First-principles data

Calculations on AgAu₃O₂ [R3̄m, No. 166] (-0.75% biaxial strain in the (0001) plane) with GGA-PBEsol yield an effective mass of electrons of 0.74 m0.